Task: estimate the PET-OMat-S (machine-learned potential) result for Ag2 Sn1 Y2 (space group P4/mbm, No. 127).
Answer: elastic tensor component C44 30.10 GPa, ν (Hill average) 0.333, isotropic aggregate VP 3.796 km/s, vt (polycrystal) 1.901 km/s and elastic Debye temperature θD 219.8 K

Task: estimate the r2SCAN result for Sb substituting for Ge (next to 1 S and 2 Se) in Ge7S3SeTe3 (space group P1) (1 in 14) (remark: doubtful).
Answer: substitution energy 0.27 eV

Q: What does vdW-DF2 give for the (010) surface of CaAu3Sn3 (space group P21/m) (4.7 Å film)?
A: The electron work function is 3.56 eV.

Task: estimate the PBEsol result for C2 Nb2 Zr1 (space group Immm, No. 71).
Answer: DOS near EF (about ±0.2 eV) 0.314 states/eV per atom, GH 135.3 GPa, E_VRH 333.6 GPa, ν (Hill average) 0.233, isotropic aggregate VP 7.334 km/s and vt (polycrystal) 4.326 km/s